First-principles data

When PbK2SSe (#11) is calculated with r2SCAN, the mean electron mass is 0.48 m_e. When SnPtSe (#29) is calculated with PBEsol (remark: doubtful: the gap is so narrow that the bands may be inverted), the mean electron mass is 0.15 m_e. When Li2KAsBr6 (#148) is calculated with PBEsol, the mean electron mass is 0.79 m_e. We ran HSE06 on NaMg2AlSe4 (I-42m) and found that its mean electron mass is 0.22 m_e.